Calculated properties

## La1 Ni1 Pb1 [I4$_1$md, #109]
anisotropic Eliashberg theory in PBEsol results
superconducting temperature by anisotropic Eliashberg theory: 2.4 K

## B1 Sc3 Tl1 [Pm$\bar{3}$m, #221]
anisotropic Eliashberg theory in PBEsol results
superconducting temperature by anisotropic Eliashberg theory: 5.7 K